Crystal  System  Theory  Remark  Bader effective charge of the P being attacked [e]  net atomic charge of the leaving O from Bader analysis [e]  Bader charge of the molecule-derived O [e]  net Bader charge on the transferring H [e]
phosphosilicate glass with one P to eight Si (modelled as Si32P4O74)  reaction P-O + CH3OH → P-OCH3 + H-O of one molecule with one P-O bond, at one 1.58 Å bond picked as typical, with the attacked P bonded to 4 O, and the leaving O to 2 P at an angle of 132° to the bond, at the transition state  r2SCAN+rVV10  the glass is a bond-switching model; other bonds change too; the highest of 2 saddles; the H passes by way of another atom  3.73  -1.47  -1.35  0.68